{"formula": "Zr(NEtMe)4 adsorbed on bare W(110)", "case": "molecular adsorption, coverage 0.67 nm⁻²", "xc": "rev-vdW-DF2", "remark": "the same calculation in r2SCAN+rVV10 missed its lab check", "adsorption energy, negative when adsorption is favourable [eV]": -3.49}
{"formula": "MgCp2 adsorbed on bare α-quartz SiO2(0001), closed by siloxane bridges", "case": "molecular adsorption, coverage 0.70 nm⁻²", "xc": "rev-vdW-DF2//r²SCAN+rVV10", "remark": "not checked against measurements", "adsorption energy, negative when adsorption is favourable [eV]": -0.40}
{"formula": "hexafluorobutadiene adsorbed on bare Pt(111)", "case": "molecular adsorption, coverage 0.94 nm⁻²", "xc": "vdW-DF2", "remark": "the same calculation in r2SCAN+rVV10 missed its lab check", "adsorption energy, negative when adsorption is favourable [eV]": -1.64}
{"formula": "SiH2 on mono-Cl-terminated Si(100)-(2×1), both dimer atoms carrying one Cl each", "case": "molecular adsorption, coverage 0.85 nm⁻²", "xc": "HSE06-D3//r²SCAN+rVV10", "remark": "not checked against measurements; at best metastable, as a reacted form is lower in r2SCAN+rVV10", "adsorption energy, negative when adsorption is favourable [eV]": -1.09}